Simulation summary

orthorhombic La2 O3 (space group Cmc21) by r2SCAN → energy of formation -3.6 eV/atom; vs measured: La2 O3 (A-type hexagonal, P-3m1): formation enthalpy -1790 kJ/mol (298 K)
trigonal Nb2 O14 Rb3 V3 (space group P31m) by HSE06 → calculated band gap 3.7 eV
trigonal Ba1 Ga1 H1 Sn1 (space group P-3m1) by r2SCAN with spin-orbit coupling → split-off energy of the valence edge in r2SCAN 0.368 eV, spin splitting at the valence edge in r2SCAN 0.000 meV, Rashba coefficient of the valence edge in r2SCAN 0.00 eV Å, spin splitting at the conduction edge in r2SCAN 0.000 meV, Rashba coefficient of the conduction edge in r2SCAN 0.00 eV Å
SrH (space group P4/nmm) by vdW-DF3-opt2 → energy of formation -0.5 eV/atom